We ran HSE03+SOC on the (100) surface plane of Nb₂W₂Mo₃ (C2/m) (14.9 Å film) and found that its theoretical band gap is 0.00 eV.
We ran HSE06 on the (110) surface plane of PtSi₂ (Pnnm) (12.3 Å film) (remark: doubtful: it includes the strain energy of another functional's geometry) and found that its surface energy per unit area is 1.41 J/m².
When a Zn-on-In substitution (site 2 of 4) in ordered BaIn₂.₅Ga₁.₅ (C222) (1 in 15) is calculated with HSE06, the DOS within ~0.4 eV of E_F is 0.242 states/eV per atom.
When the (10-10) surface of MgIn2As2 (P63/mmc) (10.5 Å film) is calculated with HSE12s (remark: doubtful), the DOS within ~0.2 eV of E_F is 0.531 states/eV per atom.
We ran HSE06 on Ba₂SiSe₄ (P2₁/m) and found that its average volume per atom is 30.9 Å3/atom.
We ran HSE06 on an Ag-on-Pt substitution in LaPt₄Zn (F4̄3m) (1 in 16) and found that its substitution energy is 1.15 eV.
We ran r2SCAN-L on Ca₃Mg₂Ag (C2/m) and found that its DOS within ~0.4 eV of E_F is 0.779 states/eV per atom.
We ran r2SCAN+D3(BJ) on the (101̄0) surface plane of Mg₃Y₂Au₄ (P3̄m1) (4.1 Å film) and found that its DOS within ~0.2 eV of E_F is 0.533 states/eV per atom.
We ran LDA on the (010) surface plane of Ga₃NAsSb (Imm2) (7.8 Å film) and found that its electron work function is 4.12 eV.
We ran optB88-vdW on BaCaRh₆Ge₄ (P6/mmm) (remark: doubtful: the cell and its end members may not have kept one structure) and found that its E_mix (ref. BaRh₃Ge₂ and CaRh₃Ge₂, both P6/mmm) is 12.51 meV per atom.
When a neutral Ni vacancy defect (6-fold site) in Ti₆Ni₇ (R3̄m) (52-atom cell, Ti-rich) is calculated with PET-MAD-S 1.6 (machine-learned potential), the defect formation enthalpy ΔH_f is 1.36 eV.
When hafnium tritelluride (P2₁/m) is calculated with rev-vdW-DF2, the DOS within ~0.4 eV of E_F is 0.351 states/eV per atom.
We ran HSEsol+SOC on the (11-20) surface of Rb2LiIrH6 (P-3m1) (8.9 Å film) and found that its theoretical band gap is 2.89 eV.
When the (112̄0) surface plane of MgInVCl₆ (P312) (6.3 Å film) is calculated with r²SCAN, the IP is 6.43 eV.
We ran PBEsol on ZrFe4Ge2 (P42/mnm) and found that its magnetization M is 0.53 μ_B/atom.
We ran HSE06 on the (100) surface of TaNb2Ru5 (Pbam) (10.8 Å film) (remark: doubtful: it includes the strain energy of another functional's geometry) and found that its surface energy per unit area is 3.15 J/m².
We ran HSE06 on a neutral Pb vacancy defect (next to 1 S and 3 Te) in Pb₃Cd₅S₆Te₂ (Cm) (32-atom cell) and found that its avg. 1NN radial relaxation around the defect (+ outward, − inward) is -0.204 angstrom and its displacement d_max of the most displaced host atom is 1.250 angstrom.
We ran HISS on the (11-20) surface of W2RuNi2Si4 (P3m1) (5.9 Å film) (remark: doubtful: it includes the strain energy of another functional's geometry) and found that its surface energy per unit area is 2.12 J/m².
We ran HSE06 on L12 AuCu3 (Pm-3m) and found that its theoretical band gap is 0.00 eV. Experiment gives it a band gap of 0 eV (a metal, no gap).
When the (112̄0) surface plane of MgCu₂Se₂ (R3̄m) (11.7 Å film) is calculated with PBEsol, the IP is 4.77 eV.
We ran PBEsol on a neutral Li interstitial in SiSn (Fmmm) (48-atom cell) and found that its DOS within ~0.4 eV of E_F is 0.213 states/eV per atom.
When Sb substituting for Hf (15-fold site) in Hf5Si3 (P63/mcm) (1 in 20) is calculated with rev-vdW-DF2 (remark: doubtful: it includes the strain energy of another functional's geometry), the substitution energy is 3.04 eV.
We ran HSE06 on the (112̄0) surface plane of TaNb₃C₂N₂ (P6̄m2) (7.5 Å film) (remark: doubtful: it includes the strain energy of another functional's geometry) and found that its surface energy per unit area is 3.21 J/m².
When a Hg-on-In substitution (6-fold site) in MgSnIn₄S₈ (R3m) (1 in 8) is calculated with HSE06, the DOS within ~0.4 eV of E_F is 0.104 states/eV per atom.
We ran HSEsol on an As-on-Se substitution (site 2 of 4) in Ta₃RuSe₈ (Cm) (1 in 16) and found that its DOS within ~0.4 eV of E_F is 0.310 states/eV per atom.
When Ba3Sr2CaO6 (C2) is calculated with HSE06 (remark: doubtful: two programs disagree under PBEsol), the theoretical band gap is 3.95 eV.
We ran PBEsol on a B-on-C substitution (site 2 of 4) in sodium tricyanomethanide (P1̄) (12.5% B) (remark: doubtful) and found that its total spin moment m_s of the cell is 0.332 μB and its max. atomic spin moment m_s is 0.040 μB.
We ran HSE06 on the (110) surface plane of Ti₂VSn (P4/mmm) (9.3 Å film) and found that its DOS within ~0.2 eV of E_F is 0.786 states/eV per atom.
When Hg₂Zn₇CdS₄Se₆ (Cm) is calculated with r²SCAN, the average distance between Zn and its 4 nearest neighbours is 2.432 angstrom and the average distance between Cd and its 4 nearest neighbours is 2.605 angstrom.
When IrIn6Se2S (P1) is calculated with PBEsol, the unit cell dimension a is 6.479 angstrom, the lattice parameter b is 6.721 angstrom and the c is 7.655 angstrom.
We ran vdW-DF2 on Si₄PN₃ (C2/m) and found that its average volume per atom is 15.2 Å3/atom.
When Cl substituting for F (site 3 of 5) in SrTaF7 (P21/m) (1 in 28) is calculated with PBEsol, the theoretical width of the largest electronic gap close to E_F is 4.428 eV and the theoretical energy gap between occupied and unoccupied states is 4.428 eV.